## IrBiS [Pca2_1]
r2SCAN meta-GGA results
average electron effective mass: 0.88 m₀

## Ba2Se3 [I4_1md]
r2SCAN+rVV10 results
average electron effective mass: 0.53 m₀

## VBiCa2O6 [Cmc2_1]
r2SCAN meta-GGA results
average electron effective mass: 14.00 m₀

## BiPbAgF6 [P-31c]
r2SCAN meta-GGA results
average electron effective mass: 1.10 m₀

## Fe2CaRbBr8 [P-1]
r2SCAN+U+rVV10 results
average electron effective mass: 50.00 m₀

## Ti5La4Si4O22 [C2/m]
r2SCAN+U results
average electron effective mass: 2.00 m₀

## Na4NdHo3Te8 [R-3m]
r2SCAN+rVV10 results
average electron effective mass: 0.48 m₀

## WN2 [Fd-3m]
r2SCAN meta-GGA results
average electron effective mass: 0.21 m₀